Computed values

Within PBE, TiMn2B6 (R-3m) is found to have a volume of 8.0 Å3/atom.

Within LDA, niobium oxide arsenate (P4/nmm) is found to have a volume of 12.6 Å3/atom.

Within PBEsol, CdHg5Zn2S4Se4 (Amm2) is found to have a volume of 25.4 Å3/atom.

Within PET-OMat-S (machine-learned potential), LiGd3Ag4 (Im-3m) is found to have a volume of 23.9 Å3/atom.